{"formula": "CO2", "sg": "P42/mnm, #136", "xc": "PET-MAD-S 1.6+D3(BJ) (machine-learned potential)", "shear modulus (Hill average) [GPa]": 4.91, "Young's modulus (Hill average) [GPa]": 12.70, "elastic constant C11 [GPa]": 12.65, "elastic constant C12 [GPa]": 9.62, "elastic constant C13 [GPa]": 8.32, "elastic constant C33 [GPa]": 14.18, "measured": "CO2 (solid, Pa-3): Young's modulus 13.12 GPa (80 K)"}
{"formula": "CoRuAg14", "sg": "Cmmm, #65", "xc": "PBEsol", "energy of formation [eV per atom]": 0.22}
{"formula": "WCoRu3", "sg": "Cm, #8", "case": "-0.5% strain applied along the [001] axis", "xc": "PBEsol", "density of states within about 0.2 eV of the Fermi level [states/eV per atom]": 0.986, "energy relative to the unstrained cell [meV/atom]": 0.362, "uniaxial stress, positive in tension [GPa]": -1.612}
{"formula": "BaTiBi2", "sg": "Cmcm, #63", "xc": "SCAN+rVV10", "volume [Å³ per atom]": 32.6}
{"formula": "KYIn2I6", "sg": "R3, #146", "xc": "HSE06", "remark": "doubtful", "mean electron mass [electron masses]": 1.62}
{"formula": "C13H12N2O2", "sg": "P-1, #2", "case": "under 2 GPa", "xc": "HSE06+D3(BJ)", "remark": "without LO-TO splitting", "top optical phonon [cm⁻¹]": 3264}
{"formula": "MgCd2Zn3S6", "sg": "P3m1, #156", "case": "+2% (11-20) biaxial strain", "xc": "GW (G0W0@PBE)", "computed smallest direct gap [eV]": 2.282}
{"formula": "BrI", "sg": "Cmcm, #63", "case": "unrelaxed symmetry: Cmcm", "xc": "rev-vdW-DF2", "remark": "doubtful", "volume [Å³ per atom]": 36.8}